## palmierite-type Ba$_{3}$Nb$_{2}$O$_{8}$, oxygen interstitial
r²SCAN results
E$_{b}$ of one added O atom: -0.42 eV
effective volume of one added oxygen atom: 0.3 Å3
change in total magnetic moment of the cell on adding one O atom: 0.00 Bohr magnetons

## ZrPdAu (space group #62), oxygen interstitial
r²SCAN results
E$_{b}$ of one added O atom: 2.03 eV
effective volume of one added oxygen atom: 10.1 Å3
change in total magnetic moment of the cell on adding one O atom: 0.00 Bohr magnetons